We ran DFT-LDA on GaIn$_5$As$_6$ (010) (Cm) (13.0 Å slab) (remark: doubtful: it includes the strain energy of another functional's geometry) and found that its γ$_{surf}$ is 0.7 J/m2.
We ran GGA-PBEsol on Ti$_2$CO (10$\bar{1}$0) (R$\bar{3}$m) (4.3 Å slab) and found that its γ$_{surf}$ is 3.2 J/m2.
When Ni (001) (3.5 Å slab) is calculated with MACE-MPA-0 (machine-learned potential), the γ$_{surf}$ is 2.2 J/m2. In experiments on Ni (Fm-3m), the mean surface energy is 1.86 J/m².
We ran GGA-PBEsol on Mg$_4$SSe$_3$ (11$\bar{2}$0) (P$\bar{6}$m2) (6.7 Å slab) and found that its γ$_{surf}$ is 0.5 J/m2.